PBEsol gives orthorhombic Ag4CaP2 (Cmmm, No. 65) an E_f of -0.3 eV atom⁻¹.
PBEsol+D3 predicts that tetragonal B4P2BiSb (P-4m2, No. 115) has an E_f of 0.2 eV atom⁻¹.
PBEsol gives orthorhombic AlIn2BP4 (Amm2, No. 38) an E_f of -0.1 eV atom⁻¹.
LDA gives orthorhombic ZnCu2La2 (Immm, No. 71) (remark: doubtful: it includes the strain energy of another functional's geometry) an E_f of -0.2 eV atom⁻¹.
r2SCAN+D3(BJ)-ATM predicts that Cu2AlInW4O16 (C2) has an E_f of -2.1 eV atom⁻¹.
mBEEF gives trigonal Ru4TaCN4 (P3m1, No. 156) (remark: doubtful: it includes the strain energy of another functional's geometry) an E_f of 0.4 eV atom⁻¹.
PET-OMAD-S (machine-learned potential) predicts that ZnPd2In (Fm-3m) has an E_f of -0.5 eV atom⁻¹.
SCAN+rVV10 predicts that hexagonal GaHf2N (P63/mmc, No. 194) (remark: doubtful: it includes the strain energy of another functional's geometry) has an E_f of -1.3 eV atom⁻¹.
HSE06 gives monoclinic VAgCuBaS4 (C2, No. 5) an E_f of -1.1 eV atom⁻¹.
PBEsol predicts that hexagonal Sn3Ag2Ba (P6/mmm, No. 191) has an E_f of -0.3 eV atom⁻¹.
LDA gives tetragonal LaSbAs2O8 (I-4, No. 82) (remark: doubtful: it includes the strain energy of another functional's geometry) an E_f of -2.0 eV atom⁻¹.
PET-OMat-S (machine-learned potential) gives TaNb5S6 (P-31m) an E_f of -0.9 eV atom⁻¹.
BLYP gives trigonal MoRu2TiN4 (P3m1, No. 156) (remark: doubtful: it includes the strain energy of another functional's geometry) an E_f of 0.0 eV atom⁻¹.
PET-MAD-S 1.6 (machine-learned potential) gives tetragonal AlInCu2S4 (I-4, No. 82) an E_f of -0.8 eV atom⁻¹.
HSE06 predicts that orthorhombic Zn3PbSeTe3 (Pmm2, No. 25) has an E_f of -0.5 eV atom⁻¹.
SevenNet-0 (machine-learned potential) gives HfFe5 (Cmmm) (remark: doubtful: it relaxed to a cell whose proportions differ from the given one's by over 8%) an E_f of 0.0 eV atom⁻¹.
PBEsol predicts that hexagonal GaRhTi (P63/mmc, No. 194) has an E_f of -0.8 eV atom⁻¹.
optB86b-vdW predicts that orthorhombic NiPtSi2 (Pmn21, No. 31) (remark: doubtful: it includes the strain energy of another functional's geometry) has an E_f of -0.6 eV atom⁻¹.
PET-OMat-S (machine-learned potential) predicts that InGa3P2As2 (P3m1) has an E_f of -0.3 eV atom⁻¹.
PBEsol predicts that trigonal InAl5As6 (P-31m, No. 162) has an E_f of -0.2 eV atom⁻¹.
LDA predicts that orthorhombic Al5N2Sb3 (Imm2, No. 44) (remark: doubtful: it includes the strain energy of another functional's geometry) has an E_f of -0.4 eV atom⁻¹.
PBEsol gives monoclinic LuAsS2 (Cm, No. 8) an E_f of -1.3 eV atom⁻¹.
rSCAN predicts that tetragonal AlNb2Sb3 (P-4m2, No. 115) has an E_f of -0.3 eV atom⁻¹.
PBEsol+D3 predicts that cubic KRbCsP (F-43m, No. 216) has an E_f of -0.2 eV atom⁻¹.